[PBEsol on HSE06 geometries] α-quartz silicon(IV) oxide (space group P3₂21, no. 154), complex of As at the Si position and As at the Si position, charge +1, spin 1/2, about C1 symmetry, nucleus: O with 1 Si at 1.64 Å and 1 As at 1.72 Å, 1.72 Å from the atom with the most spin (remark: this charge is never the stable one): isotropic ¹⁷O hyperfine constant A_iso = -83.9 MHz, anisotropic ¹⁷O hyperfine coupling constant b (A∥ = a + 2b) = -8.43 MHz, ¹⁷O nuclear quadrupole coupling e²Qq/h = -7.78 MHz, N↑ − N↓ in the atom's Voronoi cell = 0.053 electrons
[rev-vdW-DF2] BBB adsorbed on Si-terminated IrSi(011) (axes b < a < c) (remark: this method missed its lab check): formation energy w.r.t. BH₃(g) + H₂(g) = -1.66 eV
[RPBE] single Co adatom on one layer of pseudomorphic Pd on Ru(0001) (remark: the same calculation in r2SCAN+rVV10 missed its lab check on metal adatoms; the added element's arrangement is assumed): adsorption energy referenced to the isolated gas-phase atom (negative if bound) = -2.503 eV
[HSE06] interface model 2 of SiO₂ on Si(001), Si dangling bond (backed by three Si, a centre of the Pb family) near the interface, 1.1 Å from interface 1 on the Si side (remark: one site in one model; shallow levels aren't counted): preferred charge state for a Fermi level at the Si valence-band edge = 0.00 e, most stable charge state for a Fermi level at the Si conduction-band edge = -1 e
[r²SCAN+rVV10] a free-standing (-101) film of 8 cation layers cut from monoclinic (P21/c) Hf0.5Zr0.5O2, Hf and Zr in alternate planes, with 3 × (O added as a peroxide) on each face per 35 Å² cell (remark: not checked against measurements): average bond length d_avg of surface O coordinated to 3 metal atoms = 2.09 Å, mean Bader charge of 3-coordinate oxygen at the surface = -1.28 e, mean bond length of peroxide O bound to 1 cation (at the surface) = 1.99 Å, mean Bader charge of peroxide O bound to 1 cation (at the surface) = -0.54 e, mean bond length of peroxide O bound to 2 cations (at the surface) = 2.21 Å, mean Bader charge of peroxide O bound to 2 cations (at the surface) = -0.64 e
[r²SCAN + one-dimensional multiphonon theory with HSE06 coupling] InGaZnO4 (space group P2/m), Co on Ga's site, with its cations ordered, net spin 3 μB at charge +1 and 4 μB at charge 0 (remark: the spin is unsure; a lower electronic state was found; other routes probably dominate; such values missed their lab check badly, and real capture can be far faster): direct multiphonon electron capture cross-section at 300 K, charge state +1 = 4.1e-18 cm², hole capture cross-section σp at 300 K via direct multiphonon emission, defect charge q = 0 before capture = 4.7e-18 cm²
[harmonic transition-state theory on optB88-vdW//rev-vdW-DF2] BH₃* decomposition to BH₂* and H* on the (111) face of rhodium carrying 1.3 acetylacetonate groups per square nanometer, 1.57 nm² cell, acac: acetylacetonate (remark: the same calculation in rev-vdW-DF2 missed its lab check on clean surfaces' barriers): lg(k_fwd/s⁻¹) at 200 °C = 13.0, lg(k_fwd/s⁻¹) at 300 °C = 13.1, lg(k_fwd/s⁻¹) at 400 °C = 13.1
[r²SCAN+rVV10 on rescaled rev-vdW-DF2 geometries] Mg substituting for one Ir atom 4.6 Å beneath the stepped Ir(211) surface (remark: the same calculation in rev-vdW-DF2 missed its lab check on pure metals): Mg_Ir defect formation energy with chemical potentials from solid Mg and solid Ir = -0.62 eV
[r²SCAN-D4//ωB97X-D3(BJ)] gas-phase ion-pair formation e⁻ + Ru(acac)2(CO)2 → Ru(acac)(CO)2⁺ + acac⁻ + e⁻, acac: acetylacetonato (remark: not checked against measurements): thermodynamic threshold (T = 0 K) = 8.10 eV
[r²SCAN+rVV10] Lu,Nb-codoped polar orthorhombic ZrO₂ (Pca2₁) with 6.25% Lu and 6.25% Nb on the cation sites, unstressed, one Zr₂₈Lu₂Nb₂O₆₄ special quasi-random structure, single-domain, long axis labelled 1, positive 3 along the polarization relative to the fluorite parent phase (remark: not checked against measurements): piezoelectric coefficient e33 = -1.67 C/m2, piezoelectric coefficient e31 = -1.85 C/m2, piezoelectric coefficient e32 = -1.93 C/m2, piezoelectric coefficient e15 = -0.27 C/m2, piezoelectric coefficient e24 = 0.78 C/m2
[r2SCAN] trisilicon tetranitride (space group P6₃/m, no. 176), β-Si₃N₄ type, (101̄0) biaxial tension with equal in-plane strains, zero stress along the plane normal: volume strain εV at 0.8% in-plane biaxial strain = 1.0 %, volume strain εV at 2% in-plane biaxial strain = 2.6 %, volume strain εV at 4% in-plane biaxial strain = 5.1 %, volume strain εV at 6% in-plane biaxial strain = 7.6 %, volume strain εV at 8% in-plane biaxial strain = 10.1 %, volume strain εV at 10% in-plane biaxial strain = 12.5 %
[ωB97M-V//ωB97X-D3(BJ)] the gas-phase ion-pair formation e⁻ + Ru(Me-amd)2(CO) → Ru(Me-amd)(CO)⁺ + Me-amd⁻ + e⁻, Me-amd: N,N'-dimethylacetamidinato (remark: not checked against measurements): thermodynamic threshold (T = 0 K) = 8.30 eV